[DD-PBE0 on HSE06 geometries] monoclinic HfO2 (space group P21/c), (Sc_{Hf} + Al_{Hf}) complex, charge -1, spin 1/2, about C1 symmetry, nucleus: Al with 6 O at 1.84 to 2.18 Å, part of the defect, 1.87 Å from the atom with the most spin (remark: this charge is never the stable one; the isotropic part lacks core polarization): ²⁷Al isotropic hyperfine coupling constant = -15.4 MHz, ²⁷Al dipolar hyperfine coupling b (A_∥ = a_iso + 2b) = 0.94 MHz
[RPBE on r²SCAN geometries] VN (space group P-6m2), Zn diffusion by exchange with a vacancy, occupying the N lattice site, associated with a missing N atom (remark: not checked against measurements; an upper bound; a structure wasn't relaxed in its final electronic state; activation energies built on it missed their lab check): in-plane migration barrier, (001) plane = 2.64 eV, upper limit on the migration energy for diffusion in all three dimensions = 3.77 eV, maximum saddle-point energy of the dopant-moving jumps, with the lowest dopant–vacancy pair as zero = 0.32 eV
[transition-state theory on r²SCAN+rVV10 with PBEsol's prefactor] one adsorbed W atom on a (111)-oriented Rh substrate compressed by 3% along both in-plane directions (remark: not checked against measurements; the slab's magnetism may be an artefact): Γ_hop per path in the easiest direction at 25 °C = 4e+06 s⁻¹, Γ_hop per path in the easiest direction at 100 °C = 6e+07 s⁻¹, Γ_hop per path in the easiest direction at 250 °C = 1.3e+09 s⁻¹, Γ_hop per path in the easiest direction at 400 °C = 7.4e+09 s⁻¹
[r²SCAN+rVV10] GaAs(110) with Ga–OH and As–H termination, one ligand per top-layer atom, etch step *Ga + *AsH + HF(g) + NH3(g) → *Ga-F + *AsH-H + NH3(g) (HF splitting its H-F bond over Ga and AsH, with NH3 as the proton's relay), 1.35 nm² slab cell (remark: not checked against measurements; a better way to the gas may need less; other bonds change too; the surface is metastable, as it has a lower form): overall energy barrier, desorption included (largest energy rise from any state to any later state) = 2.38 eV
[r2SCAN] Ga2O3 in the amorphous phase, O atom (bonded to 3 Ga at 1.87 to 1.93 Å) (the 2nd highest in coupling of 3 such), sample 8, generated by quenching, no defect introduced (remark: such values missed their lab check; a learned potential made the glass): C_Q(¹⁷O) = 3.58 MHz, electric field gradient asymmetry parameter = 0.56
[ωB97X-D3(BJ)] transition state for protolytic elimination of HCl from SnCl4 + CH3C(O)OH to form Sn(CH3C(O)O)Cl3 in the gas phase, singlet-state reaction: imaginary frequency magnitude = 51 cm-1, Hirshfeld fragment charge (first reactant) = 0.05 e
[HSE06 ΔSCF on r²SCAN+rVV10 geometries] hydroxylated h-La2O3(0001) with 10.0 OH nm⁻², Zr atom (in C7H12NOZr; bonded to O, N and 5 C, and to 3 O of the surface) of the adsorbed product of the step O-Zr(C5H5)(NMe2)2* + H2O → O-Zr(C5H5)(NMe2)(OH)* + HNMe2 (earlier: ZrCp(NMe2)3 binds at O-H and loses NMe2 as HNMe2), θ = 0.83 nm⁻² (remark: its lab check passed, but had no case like this; one of several forms of this termination; the surface is metastable, as it has a lower form; its calibration, in a metal, may not carry over; the product may have lower forms; a little less sure, as it converged slowly; less sure for a transition metal in a compound): Zr 3d5/2 BE (vs. E_vac of the adsorbate-free surface, one-point calibration to experiment) = 184.64 eV
[r²SCAN ΔSCF on r²SCAN+rVV10 geometries] hydroxylated anatase TiO2(001), with 4.7 terminal OH per nm², Ga atom (bonded to 3 C, and to O of the surface) of intact adsorbed GaMe3, coverage 0.78 per nm² (remark: its lab check passed, but had no case like this; the real surface's full reconstruction is left out; its calibration, in a metal, may not carry over): Ga 2p3/2 BE (vs. E_vac of the adsorbate-free surface, one-point calibration to experiment) = 1121.52 eV
[r2SCAN] amorphous Ga-Zn oxide (Ga:Zn = 2:1), O atom (bonded to 2 Ga and 1 Zn; 2.60 Å from the defect) at an O vacancy (charge 0; the missing O was bonded to 2 Ga and 1 Zn; nearest metals Ga at 1.2 Å, Ga at 1.5 Å, Zn at 2.7 Å, Ga at 3.5 Å and Zn at 3.6 Å) (remark: such values missed their lab check; a learned potential made the glass; includes a lasting rearrangement of the glass): C_Q(¹⁷O) = 5.23 MHz, electric field gradient asymmetry parameter = 0.46
[r²SCAN+rVV10] In2O3 glass, reaction In-O + H2S → In-SH + H-O of one molecule with one In-O bond, in the product state for one representative 2.14 Å In–O bond, attacked In initially coordinated by 6 O, leaving O by 3 In at 100° and 118° to that bond (remark: a learned potential made the glass; other bonds change too; the molecule falls apart with no barrier; the attacked bond doesn't fully break): atoms-in-molecules (AIM) charge on the In undergoing attack = 1.90 e, leaving O Bader charge = -1.31 e, net atomic charge of the molecule's S from Bader analysis = -0.45 e, net atomic charge of the transferred H from Bader analysis = 0.61 e
[HSE06 ΔSCF on r²SCAN geometries] amorphous oxide of Ga and Zn in the atomic ratio 1:1, Ga atom (with a share of the trapped electrons; neighbours O at 1.89, 1.89 and 1.95 Å; nearest metal Ga at 2.64 Å; 1.67 Å from the defect) at an O vacancy (charge 0; the missing O was bonded to 3 Ga; nearest metals Ga at 1.6 Å, Ga at 1.7 Å, Ga at 2.4 Å, Zn at 3.0 Å and Zn at 3.4 Å) (remark: not checked against measurements; a learned potential made the glass): Ga 2p core-level binding energy shift relative to the Ga average in the defect-free film = -0.26 eV
[one-shot HSE06 on r²SCAN+rVV10 orbitals and geometries] free-standing Hf0.5Zr0.5O2 slab (parent phase: polar orthorhombic Pca21, orientation: (111), cation layers: 10), polar axis: c, ordering: alternate Hf and Zr planes, cell area: 45 Å², adsorbed per face: 4 H2O/cell, positive-to-negative face transfer: 1 H⁺/cell (remark: not checked against measurements): specific surface energy (mean of both faces, relative to the crystal and free H2O at 0 K) = -0.2 J m-2, formation energy relative to monoclinic P21/c bulk and gas-phase H2O at 0 K = 42.5 meV per cation, total energy of the corresponding bulk phase relative to the bulk m-phase (P21/c) = 66.1 meV per cation, energy change per cell on H2O uptake, relative to the bare film (negative if favourable) = -9.031 eV
[r2SCAN] corundum (Al2O3), (Zr_{Al} + F_{O}) complex, charge -2, atom: Zr with 5 O at 2.10 to 2.47 Å, 1 F at 2.20 Å and 1 Al at 2.60 Å, part of the defect: ground-state partial charge on zirconium from Bader analysis = 1.28 e
[rev-vdW-DF2 on r²SCAN+rVV10 geometries] Al2SiO5 glass, reaction Al-O + H2 → Al-H + H-O of one molecule with one Al-O bond, typical-bond average, N = 3 (remark: the same calculation in r2SCAN+rVV10 missed its lab check on reaction energies; a learned potential made the glass; the search is unsure in glasses with a metal; many such bonds gave no path; at some sites the attacked bond doesn't fully break): net reaction energy E_rxn (reference: molecule in vacuum and empty glass matrix, negative values favorable) = 2.16 eV
[ωB97M-V/SMD//B3LYP-D4] third transition state in the aqueous cleavage of the Si-O bond of Si(OH)2-O in the ring Si(OH)2O(SiH2O)3 (a cluster model of SiO2) by HF, 3 further explicit waters, etchant at 1 mol/L, associative path; at this point: H transfer: Wiberg bond order between the central Si and the leaving O = 0.41, net atomic charge of the silicon centre from intrinsic atomic orbitals = 1.92 e, charge of the departing O atom in the intrinsic atomic orbital basis = -0.91 e
[RPBE on r²SCAN geometries] Ti2CN (space group I41/amd), Li diffusion by exchange with a vacancy, atomically ordered alloy, impurity substituting for titanium and paired with a vacant titanium site (remark: not checked against measurements; activation energies built on it missed their lab check): 3D migration barrier = 3.48 eV, maximum saddle-point energy of the dopant-moving jumps, with the lowest dopant–vacancy pair as zero = 1.66 eV
[optB88-vdW//rev-vdW-DF2] reaction Ir(MeCp)(chd)* → Ir(cyclo[CH2CHCHCHCHCH])(MeCp)* + H* on Ir(111) precovered with 5.6 CO per nm², 1.61 nm² cell, chd: 1,3-cyclohexadiene (remark: the same calculation in rev-vdW-DF2 missed its lab check on clean surfaces' barriers; any barrier to entering the layer is left out): transition-state level on the energy profile, with the gas-phase reactant as zero = -1.08 eV
[r²SCAN ΔSCF on r²SCAN+rVV10 geometries] pristine platinum (111) substrate, Cl atom (in Cl3Si; bonded to Si, and to Pt of the surface) of reacted SiHCl3 (split into Cl3Si (on Pt) and H (on Pt)), θ = 0.94 nm⁻² (remark: not checked against measurements; other products may be lower): BE(Cl 2p3/2) + Φ(adsorbate-free surface) − BE(Cl 2p3/2, Cl bonded to Si in SiHCl3 gas) = -2.16 eV, Cl 2p3/2 BE shift, initial-state part (adsorbate-free surface WF added, reference: Cl bonded to Si in gas-phase SiHCl3) = 0.69 eV, electronic relaxation part of the work-function-corrected chlorine 2p3/2 XPS shift vs. Cl attached to Si in SiHCl3 vapour (Φ of the adsorbate-free surface added) = -2.85 eV
[ωB97X-D3(BJ)] product complex of the gas-phase protolysis Sc(Me-amd)Cp2 + HCOOH → Sc(HCOO)Cp2 + HMe-amd, singlet; HMe-amd: N,N'-dimethylacetamidine, Me-amd: N,N'-dimethylacetamidinate: H–N separation for the bond created by the reaction = 1.02 Å, Mayer bond order of the H–N bond formed in the reaction = 0.91
[r2SCAN] amorphous oxide of In and Ga in the atomic ratio 1:2, H atom (of a hydroxyl; nearest O at 0.978 and 2.08 Å; its O has Ga at 1.96 Å (which has 5 O), In at 2.17 Å (4 O)) at interstitial H (charge -1; as a hydroxyl; nearest metals Ga at 2.4 Å, In at 2.8 Å, Ga at 2.9 Å, Ga at 3.1 Å and Ga at 3.4 Å) (remark: such values missed their lab check, which had only other elements; a learned potential made the glass; metals trap two of the electrons, and in HSE06 such forms are almost never as stable as charge +1): ²H quadrupole coupling constant C_Q = 0.260 MHz, electric field gradient asymmetry parameter = 0.07
[HSE06 on r²SCAN geometries] amorphous oxide of In and Zn in the atomic ratio 5:1, In atom (neighbours O at 2.12, 2.17, 2.18, 2.22 and 2.38 Å; H at 1.95 Å; nearest metal In at 3.06 Å; 1.92 Å from the defect) at an O vacancy holding one H (charge +1; as H on metal; the missing O was bonded to 3 In; nearest metals In at 1.9 Å, In at 2.0 Å, In at 2.1 Å, In at 3.6 Å and In at 3.7 Å) (remark: such values missed their lab check, which had only other elements; a learned potential made the glass): ¹¹⁵In quadrupolar coupling constant C_Q = 184 MHz, electric field gradient asymmetry parameter = 0.20
[PBE0-D3(BJ)//ωB97X-D3(BJ)] gas-phase dissociative ionization e⁻ + Zr(GeH3)(NMe2)3 → Zr(NMe2)3⁺ + GeH3 + 2 e⁻ (remark: not checked against measurements): thermochemical onset at 0 K = 8.02 eV
[HISS] As on Ga's site near the interface of Al2O3 on cation-terminated In0.5Ga0.5As(001), 9.3 Å into the In0.5Ga0.5As from interface 2, the lower cation-terminated (001) face of In0.5Ga0.5As against Al2O3, at a site bonded to 4 As (remark: one site in one model; the same calculation in HSE06 missed its lab check): thermodynamic charge-state transition energy (+2/+1) from the valence band top of In0.5Ga0.5As = 0.28 eV, thermodynamic charge-state transition energy (+1/0) from the valence band top of In0.5Ga0.5As = 0.62 eV
[r²SCAN on HSE06 geometries] quartz (SiO2) (space group P3221), (S_{O} + Ge_{Si}) complex, charge -1, spin 1/2, about C1 symmetry, nucleus: S with 1 Si at 2.03 Å and 1 Ge at 2.39 Å, part of the defect, 2.39 Å from the atom with the most spin (remark: a lower, rearranged state exists; the isotropic part lacks core polarization): A_iso(³³S) = 60.0 MHz, anisotropic ³³S hyperfine parameter b (A∥ = a + 2b) = 32.2 MHz
[r²SCAN+rVV10] Ta_4 cluster on the clean NiAl(110) surface, no chemical reaction with the support (remark: this method missed its lab check): energy change on going from the flat-lying to the heaped or upright form = 1.09 eV
[r²SCAN+rVV10 on rev-vdW-DF2 geometries] bare (0001) surface of θ-TaN ending in an Ta layer, ordered monolayer of the carboxylic acid C9H18O2 (R-COOH → RCOO* + ½ H2, R = octyl), 3.84 molecules/nm², 2 per cell (remark: not checked against measurements): bare-substrate work function = 5.24 eV
[LAK on r²SCAN geometries] amorphous In-Ga-Zn oxide (In:Ga:Zn = 1:2:1), O atom (bonded to 2 Ga and 1 Zn; 3.69 Å from the defect) at interstitial H (charge +1; as a hydroxyl; nearest metals Ga at 2.5 Å, Ga at 2.5 Å, Zn at 2.9 Å, In at 3.0 Å and In at 3.9 Å) (remark: such values missed their lab check; a learned potential made the glass): C_Q(¹⁷O) = 4.68 MHz
[r2SCAN] monoclinic ZrO2 (space group P21/c), Ga on Zr's site, net spin 2 μB at charge +1 and 1 μB at charge 0, in a metastable form at charge +1 (remark: the same atoms are lower as another defect; one charge would lose its carrier to a band; the host also self-traps holes; from an extrapolated curve; such barriers missed their lab check, and real ones can be far lower): E_b,p (classical, CC diagram, q = 0 before capture) = 0.20 eV, E_b (Marcus), hole capture, q = 0 = 0.20 eV
[HSE06 on r²SCAN+rVV10 geometries] rock salt-type GaN:Li,Ti (8.33% Li, 16.7% Ti, relative to all cations), zero stress, one Ga36Ti8Li4N48 special quasirandom structure (SQS) (remark: not checked against measurements): valence band offset relative to the wurtzite phase (anion-aligned) = -0.63 eV, conduction-band offset relative to the wurtzite phase, aligned at the anions = -0.39 eV
[r²SCAN with a full core hole] amorphous In-Ga-Zn oxide (In:Ga:Zn = 1:3:6), hydroxyl's O at interstitial H (charge +1) (remark: such values missed their lab check; a learned potential made the glass; some sites aren't minima in HSE06; some sites include a lasting rearrangement of the glass): average O K-edge XAS onset for the 3 atoms with 1 In and 1 Zn nearest neighbors (σ_abs = 0.25 Mb, 1 eV broadening, calibrated against the measured peak of ZnO) = 533.10 eV, average O K-edge XAS onset for the 6 atoms with 1 In and 2 Zn nearest neighbors (σ_abs = 0.25 Mb, 1 eV broadening, calibrated against the measured peak of ZnO) = 533.39 eV, O K-edge XAS onset energy averaged over the 8 sites coordinated by 3 Zn (at a cross section of 0.25 Mb, broadened by 1 eV, aligned to the experimental ZnO peak) = 533.83 eV, O K-edge XAS centroid (528–548 eV, 1 eV broadening, calibrated to the measured ZnO peak, averaged over 31 sites) = 539.51 eV, center of gravity of the O K-edge absorption spectrum between 528 and 548 eV (broadened by 1 eV, calibrated against the measured peak of ZnO, lowest of 31 sites) = 539.03 eV, O K-edge absorption centroid (528–548 eV, 1 eV broadening, calibrated to the measured ZnO peak, maximum over 31 sites) = 539.90 eV
[r²SCAN on r²SCAN+rVV10 geometries] pristine cobalt (0001) substrate, surface Co atom (bonded to 9 Co, and to In of the adsorbate; level with the adsorbate-free surface's top heavy atom; one of 2 alike) beside the adsorbed product of the step InMe3 → InMe2* + Me*, θ = 1.19 nm⁻² (remark: the product may have lower forms): Bader effective charge of cobalt in the ground state = -0.10 e, Bader charge on core-ionised Co, counting the hole's positive charge = -0.18 e, local spin moment m_s(Co) in the ground state = 1.76 μB, Co local spin moment in the core-ionized state = 0.46 μB
[r²SCAN-D4//ωB97X-D3(BJ)] gas-phase TiCl3(hfac) → TiCl3 + hfac, hfac: hexafluoroacetylacetonato (remark: not checked against measurements): BDE at 0 K = 4.02 eV